First-principles data

Cd$_2$MgS$_4$Zn (#160)
functional: MACE-MPA-0 (machine-learned potential)
shear modulus (Hill average): 18.06 GPa
Young's modulus (Hill average): 48.84 GPa
elastic constant C11: 84.30 GPa
elastic constant C12: 41.21 GPa
elastic constant C13: 36.60 GPa
elastic constant C33: 97.85 GPa

AlGaInN$_3$ (#8)
functional: LDA
mean electron effective mass: 0.18 m_e

S$_4$Se$_4$Sn$_2$WZr (#2)
functional: r²SCAN+D3(BJ)-ATM
remark: doubtful: the cell and its end members may not have kept one structure
energy of mixing from ZrWSn2S8 and ZrWSn2Se8 in the C2/m structure: -1.163 meV/atom

KPt2P2 (I4/mmm)
functional: r²SCAN
volume: 21.9 Å³/atom

CaLiSb (#129)
functional: PBEsol+SOC
calculated band gap: 0.58 eV

GaO$_2$Pd (#194)
functional: MS2
remark: doubtful: it includes the strain energy of another functional's geometry
formation energy: -1.28 eV/atom

Sn2GePb5 (Pm)
functional: PBEsol
mean distance from the Pb site to its 4 nearest neighbours: 2.918 Å

Pb3Ga3Ge2SbO14 (P321)
functional: MACE-MPA-0 (machine-learned potential)
remark: without LO-TO splitting
highest zone-center phonon frequency: 751 cm-1